Computed values

r2SCAN predicts that V2Co9Ni [P4/mmm] has a V$_{zz}$(V) of -0.38 ×10²¹ V/m², a (V$_{xx}$ − V$_{yy}$)/V$_{zz}$ at the V site of 0.00, a V quadrupolar coupling magnitude of 0.472 MHz, a V NQR frequency ν$_{NQR}$ (highest line) of 0.101 MHz, a V$_{zz}$(Ni) of -0.07 ×10²¹ V/m² and a (V$_{xx}$ − V$_{yy}$)/V$_{zz}$ at the Ni site of 0.00.